DFT results

crystal  symmetry  theory  result
Dy₄NiRh₃  Pmmm  DFT (r2SCAN)  theoretical density 10.87 g/cc; formation energy ΔE_cp relative to the most competing phases 16 meV/atom; total density of states (TDOS) at E_F 0.49 per eV per atom
SrLaAgS₃  Pnma  DFT (r2SCAN)  theoretical density 4.97 g/cc; formation energy ΔE_cp relative to the most competing phases 19 meV/atom; E_coh 4.81 eV atom⁻¹